Simulation summary

SiH3Cl* dissociation to SiH3* and Cl* on the Co/Si-terminated CoSi(100) surface at a preadsorbed CO coverage of 3.4 nm⁻², slab area 1.17 × 10⁻¹⁴ cm² per cell
functional: harmonic transition-state theory on RPBE//rev-vdW-DF2
remark: it may split as it lands; the barrier may be too high, as the path starts above the reactants' lowest state
decadic logarithm of the forward rate coefficient in s⁻¹ at 200 °C: 6.7
decadic logarithm of the forward rate coefficient in s⁻¹ at 300 °C: 7.7
decadic logarithm of the forward rate coefficient in s⁻¹ at 400 °C: 8.5

amorphous In-Ga-Zn oxide (In:Ga:Zn = 1:3:6), O atom (neighbours Zn at 1.87 Å (which has 4 O), Zn at 1.90 Å (4 O), Zn at 1.93 Å (4 O); 2.41 Å from the defect) at an O vacancy holding one H (charge +1; as H on metal; the missing O was bonded to 1 Ga and 3 Zn; nearest metals Zn at 1.7 Å, Zn at 2.1 Å, Ga at 2.7 Å, Zn at 2.7 Å and Ga at 3.5 Å)
functional: HSE06 ΔSCF on r²SCAN geometries
remark: not checked against measurements; a learned potential made the glass; without the cell's charged background, about 0.2 eV higher per unit of positive charge
O 1s core-level binding energy shift relative to the O average in the defect-free film: -0.25 eV

Zn2SnO4 (P4122) with Sb on 25% of the Sn sites (3.1×10²¹ cm⁻³), periodic array of neutral dopants, at the undoped r2SCAN lattice, no spin-orbit coupling
functional: r2SCAN
remark: not checked against measurements
change in VBM energy due to doping, with the host atom cores as reference: -0.088 eV
fraction of spectral weight preserved at the valence band edge: 99 %
antimony character of the valence band edge: 0.2 %
shift of the conduction band minimum on doping, referenced to the host atomic cores: -0.325 eV
band-unfolding weight of the CBM state: 96 %
fraction of the conduction band edge state on antimony: 12 %

rutile TiO2, nickel dopant on a titanium site (NiTi), charge -1, spin 1/2, about C2h symmetry, nucleus: Ni with 6 O at 1.91 to 2.05 Å, part of the defect and with the most spin
functional: r²SCAN on HSE06 geometries
remark: transition-metal guests' couplings missed their lab check; much of the isotropic part may be the PAW potential's error; the orbital term is left out, and may be large
Fermi contact term for ⁶¹Ni: 41.1 MHz

Te_P-doped InAlP2 (P-4m2) at 3.12% site fraction, 6.8×10²⁰ Te/cm³, neutral dopants arranged periodically in an ordered alloy, fixed undoped r2SCAN cell, without spin-orbit interaction
functional: HSE06 on r²SCAN geometries
remark: this method missed its lab check
calculated band-gap change ΔE_g for jellium electron doping of the pure host to the same carrier concentration: -0.042 eV

alpha-GaN, complex formed by a silicon dopant on a gallium site and a nitrogen interstitial (Si_Ga–N_i), charge +1, spin 1/2, about Cs symmetry, nucleus: Ga with 4 N at 1.96 Å, 2.9 Å from the atom with the most spin
functional: HSE06
spin-up minus spin-down electron count in the atom's Voronoi cell: 0.002 electrons
s contribution to the site's PAW-sphere spin magnetisation: -0.001 electrons
N_p↑ − N_p↓ in the atom's PAW sphere: -0.001 electrons
d-orbital spin population in the atom's PAW sphere: 0.001 electrons

indium zinc oxide (amorphous, 5 In per 1 Zn), O atom (bonded to 4 In; to 3 In without the defect; 2.20 Å from the defect) at an O vacancy with one H 4.1 Å away (charge +1; as H on metal; the missing O was bonded to 4 In; the metals nearest to the vacant site are In at 2.2 Å, In at 2.3 Å, In at 2.5 Å, In at 2.7 Å and Zn at 2.9 Å)
functional: r2SCAN
remark: not checked against measurements; a learned potential made the glass; without the cell's charged background, about 0.2 eV higher per unit of positive charge; with the core hole its sign may differ
O 1s binding energy shift in the initial-state approximation, relative to the O mean in the pristine film: 0.33 eV
O 1s BE shift (initial state only, same atom, defective minus pristine): 0.25 eV

O_i defect in amorphous Ga-Zn oxide, cation ratio Ga:Zn = 1:2, site stable as a peroxide at charge 0, O coordinated by Ga (1.94 Å) and Ga (1.94 Å), its partner O by Zn (2.05 Å) and Zn (2.06 Å)
functional: r2SCAN
remark: a learned potential made the glass; not checked against measurements, and a related check on crystals missed; a single hole may be bound too weakly; one site in one model; a lower form exists; includes a lasting rearrangement of the glass; the holes would rather be in the valence band
effective electron correlation energy (U): 0.57 eV

m-HfO2, complex formed by a carbon dopant on an oxygen site and a lutetium dopant on a hafnium site (CO–LuHf), most stable geometry for each charge state
functional: r2SCAN
remark: not checked against measurements
lowest principal value of the defect elastic dipole, q = +3, Fermi energy at the valence-band maximum (expansion positive): 4.7 eV
second-largest principal value of the elastic dipole tensor P_ij at q = +3 with the Fermi level at the valence band edge (positive sign for expansion): 13.6 eV
maximum eigenvalue of the elastic dipole tensor P_ij for q = +3 and E_F = E_VBM (positive = expansive): 21.5 eV

(Sc, W):ZrO2, antipolar orthorhombic Pbca, Sc/(all cations) = 6.25%, W/(all cations) = 3.12%, zero pressure, one Zr29Sc2WO64 SQS
functional: r2SCAN
remark: not checked against measurements
pseudocubic short-axis length: 5.034 Å
intermediate-length cell edge in the pseudocubic setting: 5.090 Å
longest pseudocubic lattice constant: 5.258 Å

cubic NiSi2 [Fm-3m, no. 225], palladium dopant on a nickel site (PdNi), rich limits from the elemental reference phases or the onset of spontaneous vacancy formation, neglecting secondary compound phases
functional: r2SCAN
remark: not checked against measurements
Pd impurity formation energy in the Ni-rich limit, referenced to bulk Pd: 0.15 eV
Pd impurity formation energy in the Si-rich limit, referenced to bulk Pd: -0.19 eV

hydroxylated monoclinic ZrO2(001), with 7.5 bridging OH per nm², N atom (in C9H24N3Zr; bonded to 2 C and Zr; one of 2 alike) of the adsorbed product of the step O-H* + Zr(NEtMe)4 → O-Zr(NEtMe)3* + HNEtMe, coverage 0.93 per nm²
functional: HSE06 ΔSCF on r²SCAN+rVV10 geometries
remark: not checked against measurements; the product may have lower forms
N 1s CLS vs. N bonded to 2 C and Zr in gaseous tetrakis(ethylmethylamido)zirconium(IV): -0.34 eV

tetragonal Ru2Al3 [I4/mmm, no. 139], vacancy-mediated migration of palladium, starting from Pd_Al + V_Al, lowest-energy pair with Pd moved to the Ru site
functional: RPBE on r²SCAN geometries
remark: not checked against measurements; the host rearranges differently round the pair and the lone vacancy
E_b(solute–vacancy), with E_b > 0 for attraction: 0.50 eV

bare (110)-oriented Mo, band of the up-and-down vibration of H bonded to three Mo (mixed with the in-plane vibration of H bonded to three Mo; one mode per cell) at the reacting site after the step SiHMe3 → SiMe3* + H*, computational cell 1.1 nm² in area
functional: r²SCAN+rVV10
remark: such values missed their lab check in r2SCAN+rVV10; the product may have lower forms
harmonic vibrational frequency: 1266 cm-1
harmonic freq. (deuterated, H → D): 896 cm-1

cleavage of AlHI2* into AlHI* and I* on the Al/Cu-terminated (101) surface of θ-phase CuAl2
functional: harmonic transition-state theory on r²SCAN+rVV10//rev-vdW-DF2
remark: the same calculation in rev-vdW-DF2 missed its lab check on barriers
decadic logarithm of the forward rate coefficient in s⁻¹ at 200 °C: 12.3
decadic logarithm of the forward rate coefficient in s⁻¹ at 300 °C: 12.3
decadic logarithm of the forward rate coefficient in s⁻¹ at 400 °C: 12.3
log10 k_b (s⁻¹ per site, unit coverages) at 300 °C: 11.4
log10 of the reactive uptake coefficient per gas-surface collision at T = 300 °C: 0.0

beta-Ga2O3, complex formed by a fluorine dopant on an oxygen site and a lithium dopant on a gallium site (FO–LiGa), charge 0, spin 1/2, on the Ga site with 4 O at a mean 1.84 Å and the O site with 3 Ga at a mean 1.91 Å, about C1 symmetry, nucleus: Ga with 4 O at 1.82 to 1.89 Å, 1.89 Å from the atom with the most spin
functional: DD-PBE0 on HSE06 geometries
remark: the isotropic part lacks core polarization
gallium-69 contact hyperfine constant: -80.9 MHz
dipolar hyperfine coupling T(⁶⁹Ga) (A∥ = A_iso + 2T): 1.37 MHz

the reaction Al(N(CH3)2)Cl* → Al(N(CH3)2)* + Cl* on Al/Cu-terminated η2-CuAl(001) (axes b < c < a)
functional: RPBE//rev-vdW-DF2
activation energy from the adsorbed reactant: 0.76 eV

indium zinc oxide (amorphous, 2 In per 1 Zn), Zn atom (bonded to 4 O at 1.88 to 1.98 Å), defect-free, melt-quenched sample 8
functional: r²SCAN with semicore states
remark: such values missed their lab check; a learned potential made the glass; the sign means little, as η is near 1
C_Q (e²qQ/h) of ⁶⁷Zn: 15.5 MHz

gaseous CaCl2, name: calcium dichloride
functional: binary-encounter-Bethe (BEB) theory on G0W0 levels//ωB97X-D3(BJ)
remark: not checked against measurements
E(σ_max) for electron-impact ionization: 60 eV

amorphous In-Ga-Zn-O (In:Ga:Zn = 3:2:1), O atom (neighbours Ga at 1.91 Å (which has 3 O), Ga at 2.06 Å (6 O), In at 2.16 Å (4 O), In at 2.29 Å (6 O); 3.27 Å from the defect) at an O vacancy holding one H (charge -1; as H on metal; the missing O was bonded to 1 In, 2 Ga and 1 Zn; nearest metals Ga at 1.8 Å, In at 1.9 Å, Ga at 2.3 Å, Zn at 2.3 Å and Ga at 3.5 Å)
functional: r2SCAN
remark: not checked against measurements; a learned potential made the glass; metals trap two of the electrons, and in HSE06 such forms are almost never as stable as charge +1; without the cell's charged background, about 0.2 eV higher per unit of positive charge; with the core hole its sign may differ
O 1s binding energy shift in the initial-state approximation, relative to the O mean in the pristine film: 0.25 eV
O 1s BE shift (initial state only, same atom, defective minus pristine): -0.29 eV

one V atom on free-standing monolayer 1H-WS2 with two neighbouring empty S columns, where it lands
functional: r²SCAN+rVV10
remark: this method missed its lab check
magnitude of z relative to the sheet midplane: 1.69 Å

2D In2S3 monolayer of the α-In2Se3 structure type, in a form with sixfold metals and the middle anion off-centre, on its own relaxed lattice
functional: r2SCAN
remark: not checked against measurements
relative energy (polar phase set to zero): -7.16 meV per 5-atom cell

alpha-Al2O3 [R-3c], interstitial W, net spin 2 μB at charge +2 and 1 μB at charge +1
functional: HISS
remark: such values missed their lab check
photon energy of vertical emission on electron capture at charge +2, if radiative: 2.06 eV
vertical photoionization energy for electron emission from charge state +1: 4.37 eV
vertical emission energy for radiative hole capture at charge state +1: 5.08 eV
vertical optical ionization energy, hole to the valence band, initial charge state +2: 7.39 eV

tetragonal NbAl3 [I4/mmm, no. 139], D0₂₂ lattice strained normal to the (110) plane, in-plane lattice parameters held fixed
functional: r2SCAN
longitudinal elastic constant C_L in the small-strain limit: 333 GPa